Computed values

We ran r²SCAN on Fe6CoAl (21-31) in R-3m, rhombohedral and found that its surface energy γ is 2.6 J m-2.